When rutile TiO2 with 1 Sn for Ti in 8 formula units ((110) film clamped to the lattice of MoO2, space group Cm, the ideal rutile cell's axes a ≤ b, single domain at 0 K and fixed strain) is calculated with GGA-PBEsol (remark: the same calculation in r2SCAN+rVV10 missed its lab check; the cell is polar, so this may be a frozen ferroelectric's response; undoped rutile TiO2 comes out much too soft), the lowest principal static dielectric constant is 27.6, the intermediate principal static relative permittivity is 74.9 and the largest eigenvalue of the static dielectric tensor is 98.2. When B3-type GaN with B at 20.8% cation-site occupancy (cell and ions relaxed to zero stress, single Ga38B10N48 SQS cell) is calculated with r2SCAN+rVV10 (remark: not checked against measurements), the energy difference from the wurtzite phase, E − E_wurtzite is 28.2 meV per formula unit. We ran ωB97M-V//ωB97X-D3(BJ) on the gas-phase dissociation GeHMeCl2⁺ → GeHMeCl + Cl⁺ (remark: not checked against measurements) and found that its energy of dissociation at 0 K is 6.61 eV. We ran DLPNO-CCSD(T)/CBS//B3LYP-D4 plus ωB97M-V/SMD solvation on Si-Si bond cleavage in Si(SiH3)2(OH)-SiH3 (a cluster model of silicon) by HF2⁻ in aqueous solution (2 additional explicit H₂O, etchant at 1 mol L⁻¹, associative reaction path) (remark: this method missed its lab check; the change with temperature is unreliable) and found that its log10 of the reaction rate per bond in 1/s from the Eyring equation at 80 °C with 1 M etchant is -0.4.